Simulation summary

According to r²SCAN ΔSCF on r²SCAN+rVV10 geometries, a surface Si atom (bonded to Cl and 2 Si, and to O of the adsorbate; 1.9 Å below the adsorbate-free surface's top heavy atom) beside reacted MeCHO (inserted into a surface Si-Si bond) on Si(100)-(2×1), with one Cl on each dimer atom (coverage 0.85 per nm²) (remark: other products may be lower) has a core-level Si 2p3/2 binding energy (from the vacuum level of the adsorbate-free surface, calibrated to one measured line) of 106.42 eV, a core-level Si 2p3/2 binding-energy shift (relative to the substrate's own line) of 1.49 eV, an initial-state part of the Si 2p3/2 shift (relative to the substrate's own line) of 0.92 eV and a final-state (screening) part of the Si 2p3/2 shift (relative to the substrate's own line) of 0.57 eV.